When subsurface interstitial N under the ferromagnetic Co(0001) surface (the most weakly bound atom of an adsorbed layer of 4.2 N atoms/nm² (2 per cell), with the others left on the surface, most stable site up to 2.15 Å deep) is calculated with rev-vdW-DF2, the largest displacement of a host atom (in the cell, from all its N atoms together) is 0.19 Å and the strain energy of the host lattice (in the cell, from all its N atoms together) is 0.71 eV. We ran r2SCAN meta-GGA on the Ta-H pair (Ta_Zr–H_i) in monoclinic ZrO2 (space group P2_1/c) (in its lowest form at each charge) (remark: one charge would lose its carrier to a band; not checked against measurements) and found that its transition level above valence band (0/-1) is 4.18 eV, its pressure coefficient of the transition level's height above the valence band (0/-1) is 21 meV/GPa and its pressure coefficient of the transition level's depth below the conduction band (0/-1) is -20 meV/GPa. We ran PBEsol ΔSCF on HSE06 geometries on an O atom (bonded to 2 Zn at 1.90 Å and 1 In at 2.01 Å; 2.5 Å from the defect's centre; 0.3 Å into the amorphous InGaZnO4 from the interface) at an O vacancy (charge 0; 2.4 Å into the amorphous InGaZnO4 from the interface) in a stack of a-HfO2-coated a-InGaZnO4 (remark: atoms' shifts narrowly missed their lab check; one small model of the interface; includes a wider rearrangement of the stack; atoms move off their sites) and found that its core-level O 1s binding-energy shift (relative to the mean line inside the amorphous InGaZnO4 without the defect) is -0.50 eV, its initial-state part of the O 1s shift (relative to the mean line inside the amorphous InGaZnO4 without the defect) is -0.39 eV and its final-state (screening) part of the O 1s shift (relative to the mean line inside the amorphous InGaZnO4 without the defect) is -0.11 eV. When vacancy-assisted Mn migration in TiRu (space group Pm-3m) (on Ti's site, paired with a vacancy of Ti) is calculated with PBEsol on r2SCAN geometries (remark: the same calculation in r2SCAN missed its lab check; may not be converged with the cell's size; an upper bound; a lower path may be missing), the activation energy of diffusion at a fixed vacancy concentration is 2.85 eV. We ran r2SCAN meta-GGA on Al2Cu (space group I4/mcm) (C16 structure, in shear on (110) along [001], other stresses relaxed) and found that its true shear stress (at 21% shear strain) is 7.17 GPa and its true shear stress (at 22.8% shear strain) is 7.71 GPa. We ran r2SCAN-D4//rev-vdW-DF2 on solid CuTi2(OiPr)9Cl (molecular crystal, space group P-1, 2 formula units per primitive cell) (remark: the same calculation in rev-vdW-DF2 missed its lab check on differences between like compounds) and found that its static sublimation energy (no vibrations) is 146.9 kJ/mol, its sublimation enthalpy at 298 K (estimated as the static energy minus 2RT) is 142.0 kJ/mol and its D4 dispersion part of the static sublimation energy is 104.7 kJ/mol. We ran RPBE on r2SCAN geometries on vacancy-assisted Hf migration in Ta (space group Im-3m) (on Ta's site, paired with a vacancy of Ta) (remark: not checked against measurements) and found that its migration barrier (in all three dimensions) is 0.73 eV, its top of the highest hop in which the guest moves (above the lowest guest-vacancy pair) is 0.49 eV and its solute-vacancy binding energy (positive if they attract) is 0.40 eV. We ran r2SCAN on r2SCAN+rVV10 geometries on a C atom (in C2F3O2; bonded to 2 O and C) of the adsorbed product of the step OH* + CF3COOH → O2CCF3* + H2O on hydroxyl-terminated beta-Ga2O3 (010) surface carrying 5.8 OH/nm² at terminal sites and 5.8 OH/nm² at bridging sites (coverage 0.73 per nm²) (remark: the product may have lower forms; less sure, as electrons probably drifted into a level that the hole pulls down) and found that its Bader charge of C (with the core hole, counting its charge) is 0.52 e and its adsorbate's gain of Bader electrons with the core hole (which overstates the charge transfer) is 0.24. When CH3C(O)CHC(CH2)O adsorbed on Si-terminated IrSi(011) (axes b < a < c) precovered with 15.3 Si per nm² (1.57 nm² cell) is calculated with RPBE//rev-vdW-DF2 (remark: the same calculation in rev-vdW-DF2 missed its lab check on clean surfaces; the surface itself rearranges; an adsorbed state may be short-lived; the layer is metastable), the formation energy (against CH4(g), H2O(g) and H2(g)) is 5.76 eV and the change in adsorption energy from the clean surface (positive if weaker) is -0.22 eV. We ran r2SCAN+rVV10 on the band of the scissor of CH2 bonded to two C (2 modes per cell) at the reacting site after the step Ru(chd)(CO)3 → Ru(chd)(CO)2* + CO (chd = 1,3-cyclohexadiene) on β-Si3N4(0001) with NH2 and NH coverages of 6.0 and 6.0 nm⁻² (1.5 nm² cell) (remark: the product may have lower forms) and found that its share of the named motion in the band is 80 %. When the F-P pair (F_N–P_N) in wurtzite GaN (space group P6_3mc) (charge +1, spin 1/2, about C1 symmetry, nucleus: F with 3 Ga at 1.99 to 2.29 Å, part of the defect, 2.53 Å from the atom with the most spin) is calculated with HSE06 hybrid DFT (remark: this charge is never the stable one; in a test radical the isotropic part was over 25% off the all-electron value), the principal ¹⁹F hyperfine value (smallest in size) is 989 MHz, the principal ¹⁹F hyperfine value (middle in size) is 993 MHz, the principal ¹⁹F hyperfine value (largest in size) is 1299 MHz and the core-polarization part of the isotropic ¹⁹F hyperfine coupling is -48.5 MHz. We ran r2SCAN on r2SCAN+rVV10 geometries on the reaction Se-Se + H2O → Se-OH + H-Se of one molecule with one Se-Se bond in As2Se3 glass (at one 2.36 Å bond picked as typical, with the attacked Se bonded to 1 Se and 1 As, and the leaving Se to 1 Se and 1 As at an angle of 108° to the bond) (remark: the same calculation in r2SCAN+rVV10 missed its lab check on reaction energies; a learned potential made the glass) and found that its reaction energy (from the free gas and the empty glass, negative if favourable) is 1.39 eV. When Co incorporated on the Ti sublattice (Co_Ti) in rutile TiO2 (charge +2, spin 3/2, about Cs symmetry, nucleus: Ti with 6 O at 1.82 to 2.17 Å, 2.17 Å from the atom with the most spin) is calculated with PBEsol on HSE06 geometries (remark: not checked against measurements; a lower, rearranged state exists), the quadrupole coupling eQVzz/h of ⁴⁷Ti is 19.3 MHz. We ran r2SCAN-D4/SMD//B3LYP-D4 with 12 explicit outer waters on the formation of [Pt(C3H4N2)2(H2O)2]²⁺ from [Pt(C3H4N2)(H2O)3]²⁺ and C3H4N2 in aqueous solution with release of H2O (ligand, in any protonation state: pyrazole) (remark: the same calculation in ωB97M-V/SMD missed its lab check; the method's mean absolute error on like measurements is 2.9 log units) and found that its log10 of the binding constant at 25 °C is 12.4. When interstitial O at the Σ3 (112)[1-10] symmetric tilt grain boundary in rock-salt TiN (one solute atom per 0.88 nm²) is calculated with RPBE (remark: not checked against measurements), the segregation energy from an interstitial site in bulk TiN (negative if bound) (most stable site) is -5.16 eV. We ran r2SCAN meta-GGA on a Ga atom (bonded to 4 O; 3.87 Å from the defect) at interstitial H (charge -1; as a hydroxyl; nearest metals Ga at 2.4 Å, Zn at 2.7 Å, Ga at 2.7 Å, Ga at 3.0 Å and Zn at 3.1 Å) in amorphous Ga-Zn oxide (Ga:Zn = 2:1) (remark: such values missed their lab check; a learned potential made the glass; metals trap two of the electrons) and found that its quadrupole coupling C_Q of ⁷¹Ga is 14.0 MHz and its field-gradient asymmetry η is 0.64.